C10H12N2O5 in #4
functional: r2SCAN+rVV10 shifted to the HSE06 gap
direct absorption onset at α = 1 μm⁻¹: 4.70 eV
calculated E_onset − E_g: 0.05 eV
direct absorption onset at α = 10 μm⁻¹: 4.70 eV
direct absorption coefficient at 589 nm: 0.00 per μm
ideal PCE at 0.5 μm absorber thickness (direct transitions only): 0.0 %

Ti2NbAs2 in P4/mbm
functional: r2SCAN
ε_1 at 633 nm: 0.58
ε_2 at 633 nm: 19

K3Y2US6 in #12
functional: HSE06
calculated direct gap E_g^dir: 1.04 eV

C14H14Cl2Sn in #15
functional: r2SCAN+rVV10
average atomic basin volume of tin from Bader analysis: 17.9 Å^3
average atomic basin volume of carbon from Bader analysis: 11.1 Å^3
average atomic basin volume of hydrogen from Bader analysis: 6.8 Å^3
average atomic basin volume of chlorine from Bader analysis: 31.8 Å^3